Calculated properties

r2SCAN+rVV10 with HSE06 band edges predicts that N_Te in BaPdTe (space group I41md) has an unpaired electron count at charge 0 of 1 and an unpaired electron count at charge -1 of 0.00.